DFT results

r2SCAN gives an O atom (bonded to 4 In at 2.14 to 2.21 Å) in amorphous In2O3 (pristine structure from quench run 7) (remark: such values missed their lab check; a learned potential made the glass) an electric quadrupole coupling constant C_Q of the O-17 nucleus of 1.48 MHz and an asymmetry parameter of the nuclear quadrupole interaction of 0.48. PBEsol predicts that Ti diffusion along the coincidence interface of Rh(111) with Ta-terminated WC-type TaN(0001) (16:13 heterointerface supercell, azimuthal angle 13.9°, misfit strain of 1.5% and 1.5% accommodated in TaN) (remark: the same calculation in r2SCAN missed its lab check; an idealized interface) has an energy of substitutional Ti above the most favourable Ti configuration there of 0.00 eV and a relative energy of the substitutional Ti–vacancy pair on Rh sites, referenced to the most stable Ti state there of 1.50 eV. RPBE on r2SCAN geometries gives Rh migration by the vacancy mechanism in Ni2Al3 [P-3m1] (on Al's site, paired with a vacancy of Al) (remark: not checked against measurements; the host rearranges differently round the pair and the lone vacancy; in the lowest pair an atom of Ni has filled the Al vacancy and left its own site empty) an Eb(solute–vacancy), with Eb > 0 for attraction of 0.35 eV. HSE06 on r2SCAN geometries predicts that a Ga atom (bonded to 4 O; 3.16 Å from the defect) at interstitial H (charge -1; as a hydroxyl; nearest metals Ga at 2.4 Å, Ga at 2.5 Å, Ga at 2.9 Å, Ga at 3.0 Å and Ga at 3.2 Å) in amorphous Ga-Zn oxide (Ga:Zn = 5:1) (remark: such values missed their lab check; a learned potential made the glass; metals trap two of the electrons; includes a lasting rearrangement of the glass) has a C_Q (e²qQ/h) of ⁷¹Ga of 9.3 MHz. HSE06 ΔSCF on r2SCAN geometries gives a complex of a vacant O site and a Hf-on-Si substitution (VO–HfSi) in alpha-quartz SiO2 [P3221, no. 154] (charge +2, atom: O with 1 Si at 1.61 Å and 1 Hf at 1.94 Å, 1.9 Å from the defect) (remark: such values missed their lab check; an unsure alignment) an O 1s core-electron binding energy shift (ΔCEBE) relative to the pristine lattice of 0.45 eV. r2SCAN ΔSCF on r2SCAN+rVV10 geometries gives a C atom (bonded to 2 H, N and C; one of 6 alike) of intact adsorbed Ta(NtBu)(NEt2)3 on bare NiSi (010) substrate (Pnma axes, b < a, c) (surface coverage 0.44 nm⁻²) (remark: not checked against measurements; the thin slab distorts; the surface is metastable, as it has a lower form) a core-level C 1s binding-energy shift (relative to C bonded to 2 H, N and C in gaseous Ta(NtBu)(NEt2)3, a mean over 6 such atoms, after adding the adsorbate-free surface's work function) of 0.17 eV, an initial-state part of the C 1s shift (relative to C bonded to 2 H, N and C in gaseous Ta(NtBu)(NEt2)3, a mean over 6 such atoms, after adding the adsorbate-free surface's work function) of 1.37 eV and a final-state (screening) part of the C 1s shift (relative to C bonded to 2 H, N and C in gaseous Ta(NtBu)(NEt2)3, a mean over 6 such atoms, after adding the adsorbate-free surface's work function) of -1.20 eV. ωB97M-V/SMD//B3LYP-D4 predicts that the intermediate in the aqueous cleavage of the Si-H bond of SiH2(SiH3)-H (a cluster model of silicon) by HF2⁻ with NH4⁺ (3 further explicit waters, etchant at 1 mol/L, its parts already together, associative path; at this point: adduct) has a Si-H WBO (bond to leaving group) of 0.91, a charge of the central Si in Knizia's intrinsic atomic orbital scheme of 0.62 e, an IAO charge q(H) of the leaving atom of -0.19 e and a Si–F Wiberg index for the newly created bond of 0.26. RPBE on r2SCAN geometries predicts that Mg hopping between interstitial positions in Ti2CN [I41/amd, no. 141] (chemically ordered alloy) (remark: not checked against measurements) has an Em along [100] of 1.02 eV, a migration energy for three-dimensional diffusion of 1.31 eV and a highest saddle-point energy along the Mg diffusion path relative to bulk Mg of 9.56 eV.